Simulation summary

PBEsol ΔSCF on r²SCAN+rVV10 geometries gives an O atom (in Cl2HMoO2; bonded to Mo) of reacted MoO2Cl2 (turned into Cl2HMoO2 (with H from the slab, on Si)) on H–Si(110) (one Si–H bond per top-layer atom) (areal coverage of 0.80 per square nanometer) (remark: its lab check passed, but had no case like this; other products may be lower; less sure, as electrons probably drifted into a level that the hole pulls down) an O 1s core-electron binding energy (CEBE) from the adsorbate-free substrate's vacuum level on a scale anchored to one measured line of 535.92 eV. scalar-relativistic r²SCAN predicts that an isolated neutral Ni–Pd atom pair (lowest-energy state found, separate α and β spatial orbitals) has a S² expectation value at an internuclear distance of 0.3 Å of 0.00, a S² expectation value at an internuclear distance of 0.35 Å of 0.00, a S² expectation value at an internuclear distance of 0.4 Å of 0.00, a S² expectation value at an internuclear distance of 0.45 Å of 0.00, a S² expectation value at an internuclear distance of 0.5 Å of 0.95 and a S² expectation value at an internuclear distance of 0.6 Å of 0.00. scalar-relativistic Hartree-Fock predicts that an isolated neutral Kr–Zr atom pair (head-on approach along the lowest potential curve found, at the stated c.m. energy) (remark: not checked against measurements) has a r_min(E = 1 eV) of 2.551 angstrom, a r_min(E = 3 eV) of 2.219 angstrom, a r_min(E = 10 eV) of 1.861 angstrom, a r_min(E = 30 eV) of 1.531 angstrom, a r_min(E = 100 eV) of 1.188 angstrom and a r_min(E = 300 eV) of 0.899 angstrom. r²SCAN ΔSCF predicts that C on O's site next to Si on Al's site in alpha-Al2O3 [R-3c] (charge -1, atom: Si with 1 C at 1.72 Å and 5 O at 1.80 to 2.06 Å, part of the defect) (remark: such values missed their lab check; the frozen core may make Si's shifts 10 to 20% too large) has a Si 2p XPS chemical shift vs. Si on the Al site (q = +1) of -2.50 eV, an initial-state contribution to the Si 2p core-level shift relative to substitutional Si on the Al site in charge state +1 of -2.24 eV and a final-state component of the Si 2p CLS (vs. Si_Al with q = +1) of -0.26 eV. r²SCAN+rVV10 gives a surface O atom (bonded to 2 Hf, and to Ru of the adsorbate; 0.7 Å below the adsorbate-free surface's top heavy atom) beside the adsorbed product of the step O-H* + Ru(EtCp)(dmpd) → O-Ru(EtCp)* + Hdmpd (dmpd = 2,4-dimethylpentadienyl) on OH-terminated m-HfO2(-111) (terminal OH: 2.3 nm⁻², bridging OH: 2.3 nm⁻²) (areal coverage of 0.76 per square nanometer) (remark: the product may have lower forms) a minimum bond distance r_min(O–Hf) of 1.99 angstrom, a largest bonded O–Hf distance of 2.10 angstrom and a substrate–adsorbate bond distance d(O–Ru) of 2.16 angstrom. r2SCAN predicts that a Zn atom (neighbours O at 1.87, 1.95, 2.02 and 2.13 Å; nearest metal Ga at 2.71 Å) in amorphous InGaZnO4 quenched at 3 K/ps (quenched sample no. 2, free of defects) (remark: not checked against measurements; a learned potential made the glass) has an initial-state contribution to the Zn 1s binding energy shift from the average over Zn atoms in the defect-free film of 0.35 eV. r²SCAN on r²SCAN+rVV10 geometries gives a C atom (bonded to 3 H and C) of gaseous tricarbonyl(methylcyclopentadienyl)manganese (Mn(MeCp)(CO)3) (isolated, in vacuum) a ground-state partial charge on C from Bader analysis of 0.07 e and a C Bader charge (core-hole state, incl. hole charge) of -1.12 e. scalar-relativistic r²SCAN gives an isolated pair of neutral S and As atoms (lowest electronic state found, spin-unrestricted) an excess of α over β electrons at an interatomic distance of 1.1 Å of 1, an excess of α over β electrons at an interatomic distance of 1.2 Å of 1, an excess of α over β electrons at an interatomic distance of 1.3 Å of 1, an excess of α over β electrons at an interatomic distance of 1.4 Å of 1, an excess of α over β electrons at an interatomic distance of 1.5 Å of 1 and an excess of α over β electrons at an interatomic distance of 1.6 Å of 1. r²SCAN + spin-orbit coupling + Boltzmann transport with a constant mean free path gives hexagonal AlBaGe [P-6m2] (after r2SCAN structural relaxation) (remark: the same calculation in r2SCAN missed its lab check; the lattice has imaginary phonons at 295 K in one or more functionals; so anisotropic that a polycrystal's value can lie far from the mean) an apparent carrier concentration from the magnitude of the mean Hall coefficient at 295 K of 5.78 ×10²² cm⁻³ and a Hall-effect mobility at 295 K per nm of carrier mean free path of 0.481 cm²/(V s). rev-vdW-DF2//r²SCAN+rVV10 predicts that the reaction Hf(NMe2)4 → C8H23HfN4* + H* (by C-H scission; Hf(NMe2)4 = tetrakis(dimethylamido)hafnium) at a full inhibitor layer of benzaldehyde (bound by benzaldehyde → C7H5O* + ½ H2; 2.5 per nm²), less one molecule per cell, on Ru (0001), bare (A = 1.57 nm² per cell) (remark: not checked against measurements) has an ETS relative to the separated reactants of 0.00 eV, an energy barrier with respect to the adsorbed state of 0.69 eV, a change in transition-state energy due to the inhibitor (inhibited − uninhibited, most favorable site on each) of 2.84 eV and a final-state energy with products adsorbed, relative to reactants at infinite separation of -0.53 eV. rev-vdW-DF2 predicts that RuH2/RuSi(110) (CsCl-type, Ru/Si-terminated) has a Bader net charge Q_ads of -0.99 e, a work function shift on adsorption at 1 adsorbate per 0.97 nm² of -0.20 eV and a highest harmonic wavenumber of the adsorbate of 1343 1/cm. r2SCAN gives wurtzite Al0.75Sc0.25N with Mg on 2.08% of the cation sites and Si on 2.08% of the cation sites (stress-free, one quasi-random Al34Sc12SiMgN48 cell) a c-axis longitudinal acoustic velocity with piezoelectric stiffening of 9.40 km s⁻¹. scalar-relativistic LDA gives an isolated neutral P–Sc atom pair (lowest-energy electronic solution found, vs. two non-interacting atoms) (remark: not checked against measurements) a V(r = 1.6 Å) of 1.793 eV, a V(r = 1.8 Å) of -2.450 eV and a V(r = 2 Å) of -4.103 eV. LAK predicts that Si_Mo in Mo(110)/a-SiO2/Mo(110) (O excess of 1.8 nm⁻²) (at interface 1 in the electrode's terminating plane, bound to 6 Mo + 2 O, defect density 8.9×10¹³ per cm²) (remark: one site in one model; includes another atom's leaving its site) has a net Bader charge of the Si atom of -0.69 e. PBEsol predicts that anatase TiO2 with 1 Ca for Ti and 1 O vacancy in 16 formula units (lowest arrangement found, stress-free, space group P1, the ideal anatase cell's axes a ≤ b) (remark: not checked against measurements; functionals give different space groups) has a lattice parameter a of 3.777 angstrom, a b of 3.784 angstrom, a lattice parameter c of 9.803 angstrom, a cell volume divided by the number of formula units of 35.02 Å³ and a largest deviation of α, β or γ from 90° of 0.1 deg. scalar-relativistic PBE0 predicts that an isolated neutral Ne–Sr atom pair (lowest-energy electronic solution found, vs. two non-interacting atoms) (remark: not checked against measurements) has a V(r = 0.2 Å) of 7316.1 eV, a V(r = 0.25 Å) of 4607.9 eV, a V(r = 0.3 Å) of 3021.6 eV, a V(r = 0.35 Å) of 2058.5 eV, a V(r = 0.4 Å) of 1455.9 eV and a V(r = 0.45 Å) of 1065.9 eV. scalar-relativistic PBE0 predicts that an isolated neutral Cr–Bi atom pair (lowest-energy electronic solution found, vs. two non-interacting atoms) (remark: not checked against measurements; lacks spin-orbit coupling, which matters here) has a V(r = 1.8 Å) of 6.791 eV, a V(r = 2 Å) of 1.893 eV, a V(r = 2.2 Å) of -0.275 eV and a V(r = 2.4 Å) of -1.141 eV. ωB97M-V//PBE0-D3(BJ) in PySCF predicts that the gas-phase reaction CH3CH2CH2CH3 → 2 C2H5 has an enthalpy of reaction at 298 K of 366.8 kJ/mol. HSEsol gives the Ga_Sn–Vac_O complex in rutile tin(IV) oxide [P42/mnm] (lowest formation energy configuration for each q) (remark: not checked against measurements) a lowest principal elastic dipole moment at charge +1 and EF = Ev (positive sign: defect expands the lattice) of -16.7 eV, an intermediate principal double-force moment of the defect (elastic dipole, positive = expansive), charge +1, Fermi level at the top of the valence band of -3.5 eV and a largest principal value of the elastic dipole tensor in charge state +1 with the Fermi level at the VBM (positive for lattice expansion) of 5.9 eV. transition-state theory on PBE0-D3(BJ) gives the gas-phase reaction ZrCp2Me2 + H2O → ZrCpMe2(OH) + CpH (remark: not checked against measurements; the barrier from the reactants' complex may be much higher) a log10 of the rate per molecule in s⁻¹ at a co-reactant partial pressure of 100 Pa and 200 °C of -7.5, a log10 of the rate per molecule in s⁻¹ at a co-reactant partial pressure of 100 Pa and 300 °C of -5.7 and a log10 of the rate per molecule in s⁻¹ at a co-reactant partial pressure of 100 Pa and 400 °C of -4.4. HSE06 gives the N_O–N_O complex in wurtzite zinc monoxide [P63mc] (charge -1, spin 1/2, about Cs symmetry, nucleus: Zn with 1 N at 1.94 Å and 3 O at 1.99 to 2.02 Å, 1.94 Å from the atom with the most spin, mean of 2 alike) (remark: the isotropic part lacks core polarization) a zinc-67 hyperfine interaction along the principal axis of weakest coupling of -0.45 MHz, an intermediate-magnitude principal value of the ⁶⁷Zn hyperfine tensor of -2.45 MHz and a ⁶⁷Zn principal hyperfine coupling constant (largest in magnitude) of 7.08 MHz. HSE06 predicts that interstitial C near the interface of SiO2 on the polar faces of 4H-SiC (2.2 Å into the amorphous SiO2 from interface 2, the C face, (000-1), of 4H-SiC against SiO2, bonded to 2 O + 1 Si at charge +2, bonded to 1 O + 2 Si at charge -2, Fermi level at the VBM of 4H-SiC, against graphite) (remark: one site in one model; includes a wider rearrangement of the stack; not checked against measurements) has an E^f (q = +1) of 3.75 eV and an E^f (q = 0) of 4.44 eV. r²SCAN+rVV10 gives MoOF4 adsorbed on a full inhibitor layer of acetylacetone (enol) (bound by Hacac + NH2* → C5H7O2* + NH3; 3.4 per nm²), less one molecule per cell, on a-Si3N4 with an areal density of 4.3 per nm² for NH2 and 4.3 per nm² for NH (A = 1.16 nm² per cell) (remark: one patch of a glass that a learned potential made; the slab has a lower form) a minimum Mo(molecule)–O(inhibitor) distance of 2.22 angstrom, a height of the precursor Mo atom above the topmost heavy atom of the undisturbed layer of 0.4 angstrom and a total Bader charge of the adsorbed molecule of -0.15 e. HSE06 predicts that a Ti_i center in w-aluminium nitride (remark: a lower state may be missing; this method missed its lab check on levels) has a PL FWHM (300 K, electron capture, initial charge +3) of 0.67 eV.